Calculated properties

Calculations on the reaction Si-H + H2 → Si-H + H2 of one molecule with one Si-H bond in hydrogenated amorphous silicon carbide (SiC:H) with 42% H (modelled as Si40C44H60) (at one 1.5 Å bond picked as typical, with the attacked Si bonded to 1 H and 3 C, and the leaving H to 1 Si) with r²SCAN+rVV10 (remark: the glass is a bond-switching model; other bonds change too) yield a transition-state ΔZPE with respect to the free molecule and the bare glass of 0.08 eV.

With r²SCAN+rVV10, we obtain for the reaction B-O + HF → B-F + H-O of one molecule with one B-O bond in borosilicate glass with an atomic ratio B:Si = 4:15 (modeled as Si30B8O72) (one typical scissile bond of 1.36 Å, first coordination shell of the attacked B: 3 O, of the leaving O: 1 B and 1 Si subtending 125°) (remark: the glass is a bond-switching model; the attacked bond doesn't fully break) a transition-state ΔZPE with respect to the free molecule and the bare glass of -0.01 eV and a ΔE_ZPE for the reaction (starting from the free gas and the empty glass) of 0.10 eV.

With r²SCAN+rVV10, we obtain for the reaction Si-O + H2O → Si-OH + H-O of one molecule with one Si-O bond in amorphous ZrSiO4 (at one 1.67 Å bond picked as typical, with the attacked Si bonded to 4 O, and the leaving O to 1 Si and 2 Zr at angles of 126° and 129° to the bond) (remark: a learned potential made the glass; other bonds change too; the attacked bond doesn't fully break) a transition-state ΔZPE with respect to the free molecule and the bare glass of -0.01 eV and a ΔE_ZPE for the reaction (starting from the free gas and the empty glass) of 0.13 eV.

With r²SCAN+rVV10, we obtain for the reaction B-N + H2O → B-OH + H-N of one molecule with one B-N bond in amorphous SiBCN with 8% H (modelled as Si28B24N54C8H10) (at one 1.45 Å bond picked for a low transition state, with the attacked B bonded to 3 N, and the leaving N to 1 H and 2 B at angles of 104° and 118° to the bond) (remark: the glass is a bond-switching model; this glass's gap and easiest reactions may be those of defects; the attacked bond doesn't fully break) a transition-state ΔZPE with respect to the free molecule and the bare glass of 0.01 eV and a ΔE_ZPE for the reaction (starting from the free gas and the empty glass) of 0.16 eV.

With r²SCAN+rVV10, we obtain for the reaction Si-N + H2 → Si-H + H-N of one molecule with one Si-N bond in hydrogenated amorphous silicon carbonitride (a-SiCN:H, 39 at.% H, Si36N22C28H54 cell) (for one typical Si–N bond of length 1.78 Å, Si bound to 3 N and 1 C, departing N bound to 3 Si, Si–N–Si angles of 120° and 125° to this bond) (remark: the glass is a bond-switching model; other bonds change too; the highest of 3 saddles; a higher saddle may lie on the way) a transition-state ΔZPE with respect to the free molecule and the bare glass of 0.15 eV.

Calculations on the reaction Si-O + HF → Si-F + H-O of one molecule with one Si-O bond in P-doped silica glass (PSG, atomic P/Si = 1/8, Si32P4O74 supercell) (single typical site: bond length 1.61 Å, Si under attack with 4 O neighbors, departing O with 2 Si neighbors and a bond angle of 162°) with r²SCAN+rVV10 (remark: the glass is a bond-switching model; rough, as the saddle's unstable mode wasn't resolved; a higher saddle may lie on the way) yield a transition-state ΔZPE with respect to the free molecule and the bare glass of 0.07 eV.

Calculations on the reaction Si-N + H2O → Si-OH + H-N of one molecule with one Si-N bond in Si4O5N2 with an amorphous structure (one representative bond, length 1.73 Å, reacting Si center with 2 O and 2 N neighbors, departing N with 3 Si at 107° and 129° relative to the bond) with r²SCAN+rVV10 (remark: a learned potential made the glass; the attacked bond doesn't fully break) yield a transition-state ΔZPE with respect to the free molecule and the bare glass of -0.01 eV and a ΔE_ZPE for the reaction (starting from the free gas and the empty glass) of 0.14 eV.

Calculations on the reaction Hf-O + H2O → Hf-OH + H-O of one molecule with one Hf-O bond in HfAl2O5 with an amorphous structure (one typical site with d(Hf–O) = 2 Å, CN(attacked Hf) = 7 O, CN(leaving O) = 1 Al + 2 Hf, angles at O = 103° and 121° to this bond) with r²SCAN+rVV10 (remark: a learned potential made the glass; other bonds change too; the attacked bond doesn't fully break) yield a transition-state ΔZPE with respect to the free molecule and the bare glass of 0.11 eV and a ΔE_ZPE for the reaction (starting from the free gas and the empty glass) of 0.14 eV.

Calculations on the ligand transfer F* + Al(CH3)3 → CH3* + AlF(CH3)2, which hands CH3 to a top Ga atom (originally bonded to 3 F and 2 O) on fluorinated β-Ga2O3(010), with 11.6 F per nm² (1.37 nm² cell) with r²SCAN+rVV10 (remark: the saddle may be that of another motion; the surface is metastable, as it has a lower form) yield a zero-point contribution to the energy of the transition state above the separated reactants of 0.06 eV.

Calculations on the reaction Si-O + HBr → Si-Br + H-O of one molecule with one Si-O bond in organosilicate glass (SiCOH) with 25% of the bridging O atoms replaced by CH2 (Si32C16O48H32 supercell) (for one 1.63 Å Si–O bond selected for low transition-state energy, attacked Si coordinated by 3 O and 1 C, leaving O by 2 Si, Si–O–Si angle 130°) with r²SCAN+rVV10 (remark: the glass is a bond-switching model; rough, as the saddle's unstable mode wasn't resolved; the attacked bond doesn't fully break) yield a transition-state ΔZPE with respect to the free molecule and the bare glass of 0.11 eV.

Calculations on the reaction Hf-O + CH3OH → Hf-OCH3 + H-O of one molecule with one Hf-O bond in HfO2 with an amorphous structure (one representative bond, d(Hf–O) = 2.2 Å, forming ∠Hf–O–Hf = 103° and 144°, attacked Hf bound to 8 O, leaving O to 3 Hf) with r²SCAN+rVV10 (remark: a learned potential made the glass; other bonds change too; the attacked bond doesn't fully break) yield a transition-state ΔZPE with respect to the free molecule and the bare glass of 0.07 eV and a ΔE_ZPE for the reaction (starting from the free gas and the empty glass) of 0.16 eV.

With r²SCAN+rVV10, we obtain for the reaction O-H* + Ru(acac)2(CO)2 → O-Ru(acac)(CO)2* + Hacac (Ru(acac)2(CO)2 = bis(acetylacetonato)dicarbonylruthenium) on amorphous WO3 surface bearing 4.1 OH groups per square nanometer, a model of the native oxide on W metal (cell footprint 1.46 nm²) (remark: one patch of a glass that a learned potential made; the saddle covers only part of the step) a zero-point energy of the transition state less that of the separated reactants of 0.06 eV.

Calculations on the reaction Hf-O + HF → Hf-F + H-O of one molecule with one Hf-O bond in Hf2Si2O5N2 with an amorphous structure (at one 1.89 Å bond picked as typical, with the attacked Hf bonded to 3 O and 2 N, and the leaving O to 1 Si and 1 Hf at an angle of 157° to the bond) with r²SCAN+rVV10 (remark: a learned potential made the glass; the attacked bond doesn't fully break) yield a transition-state ΔZPE with respect to the free molecule and the bare glass of 0.08 eV and a ΔE_ZPE for the reaction (starting from the free gas and the empty glass) of 0.10 eV.

With r²SCAN+rVV10, we obtain for the reaction Si-O + HF → Si-F + H-O of one molecule with one Si-O bond in SiO2 with an amorphous structure (single typical site: bond length 1.63 Å, Si under attack with 4 O neighbors, departing O with 2 Si neighbors and a bond angle of 126°) (remark: a learned potential made the glass; the highest of 2 saddles) a transition-state ΔZPE with respect to the free molecule and the bare glass of 0.01 eV.

Calculations on the reaction Si-CH3 + H2 → Si-H + CH4 of one molecule with one Si-CH3 bond in porous organosilicate glass (SiCOH) with two methyl groups to three Si (modelled as Si27C18O45H54) (at one 1.84 Å bond picked for a low transition state, with the attacked Si bonded to 3 O and 1 C, and the leaving C to 3 H and 1 Si at angles of 109°, 111° and 112° to the bond) with r²SCAN+rVV10 (remark: the glass is a bond-switching model; other bonds change too) yield a transition-state ΔZPE with respect to the free molecule and the bare glass of 0.14 eV.

With r²SCAN+rVV10, we obtain for the reaction Si-O + H2O → Si-OH + H-O of one molecule with one Si-O bond in MgSiO3 with an amorphous structure (local environment of one typical 1.62 Å bond: 4 O around the attacked Si, 1 Si and 2 Mg around the leaving O, whose remaining bonds make 98° and 130° with that bond) (remark: a learned potential made the glass; other bonds change too; rough, as the saddle's unstable mode wasn't resolved; the attacked bond doesn't fully break) a transition-state ΔZPE with respect to the free molecule and the bare glass of 0.14 eV.